Computed values

1. CaGa2S4 (Cccm, No. 66): DFT-r2SCAN shallow-donor binding energy in the hydrogenic effective-mass approximation 77.2 meV, donor Bohr radius 9.0 Å, static dielectric constant for point-charge screening 10.6
2. MgZnS2 (P-4m2, No. 115): DFT-r2SCAN shallow-donor binding energy in the hydrogenic effective-mass approximation 66.1 meV, donor Bohr radius 14.7 Å, static dielectric constant for point-charge screening 7.4
3. BaSiN2 (Cmce, No. 64): DFT-r2SCAN shallow-donor binding energy in the hydrogenic effective-mass approximation 77.5 meV, donor Bohr radius 6.3 Å, static dielectric constant for point-charge screening 15.2
4. Cd2ZnSe3 (Imm2, No. 44): DFT-r2SCAN shallow-donor binding energy in the hydrogenic effective-mass approximation 14.8 meV, donor Bohr radius 48.3 Å, static dielectric constant for point-charge screening 10.0
5. CaLu2O4 (Pnma): DFT-r2SCAN shallow-donor binding energy in the hydrogenic effective-mass approximation 30.8 meV, donor Bohr radius 8.9 Å, static dielectric constant for point-charge screening 25.6
6. Ag2HgSiSe3S (Cm, No. 8): DFT-r2SCAN shallow-donor binding energy in the hydrogenic effective-mass approximation 11.2 meV, donor Bohr radius 45.6 Å, static dielectric constant for point-charge screening 14.1
7. Zn3Se2S (Cc, No. 9): DFT-r2SCAN shallow-donor binding energy in the hydrogenic effective-mass approximation 25.3 meV, donor Bohr radius 30.8 Å, static dielectric constant for point-charge screening 9.2
8. orthorhombic Bi2SiO5 (Cmc21, No. 36): DFT-r2SCAN shallow-donor binding energy in the hydrogenic effective-mass approximation 12.5 meV, donor Bohr radius 18.2 Å, static dielectric constant for point-charge screening 32.1
9. Hg2BeTe3 (Cc, No. 9): r2SCAN+rVV10 shallow-donor binding energy in the hydrogenic effective-mass approximation 3.3 meV, donor Bohr radius 124.8 Å, static dielectric constant for point-charge screening 17.3
10. Li2ZnSnS4 (Pc): DFT-r2SCAN shallow-donor binding energy in the hydrogenic effective-mass approximation 127.3 meV, donor Bohr radius 7.8 Å, static dielectric constant for point-charge screening 7.4
11. Ga2GeI8 (C2/m, No. 12): r2SCAN+rVV10 shallow-donor binding energy in the hydrogenic effective-mass approximation 181.17 meV, donor Bohr radius 5.3 Å, static dielectric constant for point-charge screening 8.1
12. In2S3 (I41/amd): DFT-r2SCAN shallow-donor binding energy in the hydrogenic effective-mass approximation 18.0 meV, donor Bohr radius 31.7 Å, static dielectric constant for point-charge screening 12.6
13. Cu2ZnGeSe2S2 (Pmn21, No. 31): DFT-r2SCAN shallow-donor binding energy in the hydrogenic effective-mass approximation 15.2 meV, donor Bohr radius 43.5 Å, static dielectric constant for point-charge screening 10.9
14. MgHgTe2 (R3m, No. 160): r2SCAN+rVV10 shallow-donor binding energy in the hydrogenic effective-mass approximation 5.4 meV, donor Bohr radius 100.0 Å, static dielectric constant for point-charge screening 13.2
15. In2AsP (P-4m2): DFT-r2SCAN shallow-donor binding energy in the hydrogenic effective-mass approximation 2.7 meV, donor Bohr radius 187.0 Å, static dielectric constant for point-charge screening 14.3
16. Cd2TeSe (P-4m2, No. 115): r2SCAN+rVV10 shallow-donor binding energy in the hydrogenic effective-mass approximation 11.5 meV, donor Bohr radius 60.0 Å, static dielectric constant for point-charge screening 10.4
17. Si3As4 (P-43m, No. 215): r2SCAN+rVV10 shallow-donor binding energy in the hydrogenic effective-mass approximation 23.2 meV, donor Bohr radius 20.9 Å, static dielectric constant for point-charge screening 14.6
18. Cd4BeSe5 (I-4): DFT (LDA) shallow-donor binding energy in the hydrogenic effective-mass approximation 10.7 meV, donor Bohr radius 62.7 Å, static dielectric constant for point-charge screening 10.8
19. AgZnInTe3 (Cm, No. 8): r2SCAN+rVV10 shallow-donor binding energy in the hydrogenic effective-mass approximation 8.2 meV, donor Bohr radius 75.0 Å, static dielectric constant for point-charge screening 11.6
20. Sr2AgScO4 (P4/mmm, No. 123): DFT-r2SCAN shallow-donor binding energy in the hydrogenic effective-mass approximation 67.9 meV, donor Bohr radius 4.9 Å, static dielectric constant for point-charge screening 24.5
21. SrCdO2 (Pnma, No. 62): DFT-r2SCAN shallow-donor binding energy in the hydrogenic effective-mass approximation 22.7 meV, donor Bohr radius 21.2 Å, static dielectric constant for point-charge screening 14.8
22. luzonite-type Ga3AlAs4: DFT-r2SCAN shallow-donor binding energy in the hydrogenic effective-mass approximation 6.9 meV, donor Bohr radius 82.8 Å, static dielectric constant for point-charge screening 12.6
23. Cs6CdSe4 (P63mc, No. 186): DFT-r2SCAN shallow-donor binding energy in the hydrogenic effective-mass approximation 107.9 meV, donor Bohr radius 9.1 Å, static dielectric constant for point-charge screening 7.9
24. CuScS2 (P3m1, No. 156): DFT-PBEsol shallow-donor binding energy in the hydrogenic effective-mass approximation 33.4 meV, donor Bohr radius 10.6 Å, static dielectric constant for point-charge screening 19.6
25. AgCd2AlO4 (Pmn21, No. 31): DFT-r2SCAN shallow-donor binding energy in the hydrogenic effective-mass approximation 42.8 meV, donor Bohr radius 17.0 Å, static dielectric constant for point-charge screening 9.9
26. ZrS3 (P21/m, No. 11): r2SCAN+rVV10 shallow-donor binding energy in the hydrogenic effective-mass approximation 202.4 meV, donor Bohr radius 3.8 Å, static dielectric constant for point-charge screening 9.6
27. CdGaSbS (R3m): r2SCAN+rVV10 shallow-donor binding energy in the hydrogenic effective-mass approximation 10.3 meV, donor Bohr radius 57.3 Å, static dielectric constant for point-charge screening 12.2
28. AgCuCdSiS4 (I-4, No. 82): DFT-r2SCAN shallow-donor binding energy in the hydrogenic effective-mass approximation 35.1 meV, donor Bohr radius 21.8 Å, static dielectric constant for point-charge screening 9.4
29. CaIn2Se4 (R-3m, No. 166): r2SCAN+rVV10 shallow-donor binding energy in the hydrogenic effective-mass approximation 15.8 meV, donor Bohr radius 41.0 Å, static dielectric constant for point-charge screening 11.2
30. Mg5Te4S (I-4m2, No. 119): r2SCAN+rVV10 shallow-donor binding energy in the hydrogenic effective-mass approximation 80.7 meV, donor Bohr radius 12.4 Å, static dielectric constant for point-charge screening 7.3
31. Mg3TeSe2 (Cc, No. 9): r2SCAN+rVV10 shallow-donor binding energy in the hydrogenic effective-mass approximation 64.3 meV, donor Bohr radius 16.2 Å, static dielectric constant for point-charge screening 6.9
32. LiCa4B3N6 (Im-3m, No. 229): DFT-r2SCAN shallow-donor binding energy in the hydrogenic effective-mass approximation 42.7 meV, donor Bohr radius 12.4 Å, static dielectric constant for point-charge screening 13.5